Within r2SCAN meta-GGA, the (2 1 1) facet of cubic B$_{6}$O$_{12}$SeZn$_{4}$ [I-43m, #217] is found to have a surface energy of 1.16 J/m².